Computed values

1. Ca2SiGeO6 (space group Fm-3m): r2SCAN+D3(BJ) (remark: doubtful: it includes the strain energy of another functional's geometry) excess enthalpy over a mechanical mixture of Pm-3m CaSiO3 and Pm-3m CaGeO3 1.379 meV per atom
2. Al2B4N5P (space group No. 146), ultrathin sheet, layer count 1: GW (G0W0 from r2SCAN) theoretical energy gap 3.9 eV
3. Li2TeF6 (space group No. 162): HSE06 hybrid DFT (remark: doubtful) electron effective mass 1.30 m0
4. Hf4PdCu (space group No. 123), (110) slab, slab thickness = 6.7 Å: N12 electronic DOS in a window of about ±0.2 eV centered on the Fermi energy 1.096 states/eV per atom
5. FeIrGa (space group No. 189): GGA-PBEsol lowest optical-branch frequency at the BZ center (negative for an imaginary mode) 66.03 cm-1
6. BaSrCu2O8 (space group No. 1): HSE06 hybrid DFT excess enthalpy over a mechanical mixture of P-1 BaCuO4 and P-1 SrCuO4 5.858 meV per atom
7. AgCuAl6 (space group No. 225), neutral Al on the Cu site, 32-atom cell, μi = μi(pure element): MS-PBEl (remark: doubtful: it includes the strain energy of another functional's geometry) defect formation enthalpy ΔHf 0.1 eV
8. MgV2O4 (space group I41/amd), Te substituting for V, 1 in 8: HSE06 hybrid DFT electronic DOS in a window of about ±0.4 eV centered on the Fermi energy 0.060 states/eV per atom, degree of spin polarisation around EF 99.08 %, total spin moment ms of the cell 3 μ_B, highest spin moment of any atom 1.802 μ_B
9. Cs2KRhF6 (space group No. 225), Rb atom occupying a K lattice site, 1 in every 4 substituted: r2SCAN meta-GGA unit-cell edge length a 9.113 Å, average bond length at the dopant site (6 nearest neighbors) 2.583 Å, relative change in mean atomic volume 1.711 %
10. VW5Mo6 (space group No. 71), neutral vanadium on the Mo site (next to 1 V and 7 W), 24 atoms/cell: r2SCAN meta-GGA electronic DOS in a window of about ±0.4 eV centered on the Fermi energy 0.464 states/eV per atom
11. TaNb2N3 (space group No. 164), P atom occupying a N lattice site (site 4 of 4), 1 in every 24 substituted: GGA-PBEsol substitutional energy 3.8 eV
12. NbCo2Cu (space group No. 225), Au atom occupying a Cu lattice site, 1 in every 8 substituted: HSE06 hybrid DFT electronic DOS in a window of about ±0.4 eV centered on the Fermi energy 0.251 states/eV per atom
13. antifluorite Ca2Sn, P atom occupying a Sn lattice site, 1 in every 8 substituted: TASK (remark: doubtful: the moment doesn't fit the electron count, so bands are partly filled on this k-mesh) theoretical largest gap near EF 0.848 eV, theoretical highest occupied to lowest unoccupied eigenvalue gap 0.000 eV; vs experiment: undoped Ca2Sn (PbCl2 type, Pnma): band gap = 0.9 eV
14. InGa5Al2N8 (space group No. 115), C atom occupying a N lattice site (next to 1 Al and 3 Ga), 1 in every 16 substituted: HSE06 hybrid DFT (remark: doubtful: the cell isn't fully relaxed) theoretical largest gap near EF 2.357 eV, theoretical highest occupied to lowest unoccupied eigenvalue gap 0.000 eV
15. Pt2Co5Cu (space group No. 65): r2SCAN meta-GGA total magnetic moment per atom 1.3 μB/atom
16. Co3Cu (space group No. 123): DFT-LDA total magnetic moment per atom 1.1 μB/atom
17. Pt4Pd3Sb (space group No. 139), (100) slab, slab thickness = 4.0 Å: HSE06 hybrid DFT theoretical energy gap 0.0 eV
18. Fe3Ge (space group No. 225), (110) slab, slab thickness = 6.0 Å: r2SCAN meta-GGA total magnetic moment per atom 1.9 μB/atom
19. ZnO (space group No. 87), (110) slab, slab thickness = 11.6 Å: r2SCAN meta-GGA conduction band minimum below the vacuum level 4.2 eV; vs experiment: ZnO (P63mc): electron affinity = 4.2 eV (approximate value)
20. LaI3 (space group No. 63), ultrathin sheet, layer count 1: HSE06+D3(BJ) theoretical Eg (direct) 3.063 eV
21. CoPt2Ni3 (space group No. 164), (10-10) slab, slab thickness = 4.6 Å: SevenNet-0 (machine-learned potential) surface energy per unit area 1.8 J/m^2
22. TiSiO4 (space group P21/c), (010) surface, 8.8 Å film: rigid-ion Morse (force field) surface energy per unit area 1.6 J/m^2
23. Cd2HgTe3 (space group Imm2): GGA-PBEsol (remark: doubtful: the gap is so narrow that the bands may be crossed or inverted) theoretical energy gap 0.1 eV
24. ReFeP (space group Pnma): GGA-PBEsol lowest optical-branch frequency at the BZ center (negative for an imaginary mode) 120.5 cm-1